Computed values

| Formula | Symmetry | Functional | Calculated Eg^dir [eV] | Calculated band gap including spin-orbit coupling [eV] | Calculated smallest direct gap including spin–orbit coupling (SOC) [eV] |
|---|---|---|---|---|---|
| MgSrBaSbP | Cmc2₁ | HSE06 hybrid DFT | 1.37 | 1.11 | 1.27 |